{"formula": "Ru–ring bond cleavage in adsorbed Ru(cyclo[C(CHCH₃)CHCHCHCH]) on Ru(0001), giving Ru* and cyclo[C(CHCH₃)CHCHCHCH]*", "xc": "harmonic transition-state theory on RPBE//rev-vdW-DF2", "remark": "an adsorbate's ring lies on the surface, and has nearly left its metal; the barrier may be too low, as DFT didn't follow the whole path", "decadic logarithm of the forward rate coefficient in s⁻¹ at 200 °C": 7.9, "decadic logarithm of the forward rate coefficient in s⁻¹ at 300 °C": 8.8, "decadic logarithm of the forward rate coefficient in s⁻¹ at 400 °C": 9.4}
{"formula": "surface reaction CCO(ads) → CO(ads) + C(ads) on oxygen-covered Mo(321) (18.9 O atoms/nm²)", "case": "supercell area of 1.11 nm²", "xc": "harmonic transition-state theory on rev-vdW-DF2", "remark": "this method missed its lab check on clean surfaces' barriers; the surface itself rearranges; the layer rearranges into a lower form than its reference; an adsorbed state may be short-lived; the layer has a lower arrangement that the search missed; counts from the reactant's rearranged layer; may include a further rebuilding of the surface", "decadic logarithm of the forward rate coefficient in s⁻¹ at 200 °C": -4.0, "decadic logarithm of the forward rate coefficient in s⁻¹ at 300 °C": -1.0, "decadic logarithm of the forward rate coefficient in s⁻¹ at 400 °C": 1.2}
{"formula": "loss of a C atom from COH* to the Hf/N-terminated HfN(100) surface, leaving OH* + C*", "xc": "harmonic transition-state theory on RPBE//rev-vdW-DF2", "decadic logarithm of the forward rate coefficient in s⁻¹ at 200 °C": 12.4, "decadic logarithm of the forward rate coefficient in s⁻¹ at 300 °C": 12.5, "decadic logarithm of the forward rate coefficient in s⁻¹ at 400 °C": 12.6, "log10 k_b (s⁻¹ per site, unit coverages) at 300 °C": -6.1}
{"formula": "reaction Ru(acac)3* → Ru(CH3C(O)CC(CH3)O)(acac)2* + H* on Al-terminated RuAl(100) precovered with 11.2 H per nm²", "case": "1.61 nm² cell, acac: acetylacetonate", "xc": "harmonic transition-state theory on optB88-vdW//rev-vdW-DF2", "remark": "the same calculation in rev-vdW-DF2 missed its lab check on clean surfaces' barriers; the barrier may be far too high, as the path may not begin at the reactant's lowest pose; may be too fast, as any rise to the separated fragments isn't counted", "decadic logarithm of the forward rate coefficient in s⁻¹ at 200 °C": -14.2, "decadic logarithm of the forward rate coefficient in s⁻¹ at 300 °C": -9.8, "decadic logarithm of the forward rate coefficient in s⁻¹ at 400 °C": -6.7}